Computed values

Within vdW-DF-cx, rhombohedral MoP3V2 (space group R32) (remark: doubtful: it includes the strain energy of another functional's geometry) is found to have a mixing enthalpy with respect to P-6m2 MoP and P-6m2 VP of -12.23 meV per atom.